First-principles data

Calculations on a pair made of a germanium substitutional on silicon and silicon on the nitrogen site in beta-silicon nitride (charge +3, Cs symmetry, local vibrational mode: the 4th highest of 4, mostly of atoms other than the defect's Si, in a phonon gap) with DFT-r2SCAN (remark: its lab check passed, but had no case like this; may lie within the host's longitudinal optical band) yield an isotopic shift Δν in the harmonic approximation (³⁰Si relative to ²⁸Si at the Si atom of the defect) of -0.8 1/cm. Calculations on a pair made of a hydrogen interstitial and a nitrogen interstitial in 4H-silicon carbide [No. 186] (4H polytype, charge +1, Cs symmetry, local vibrational mode: the 4th highest of 5, a bend or wag of H across its bond to C) with DFT-r2SCAN yield a Δν_harm (¹²C→¹³C, one C at 1.09 Å from defect H) of -1.0 1/cm.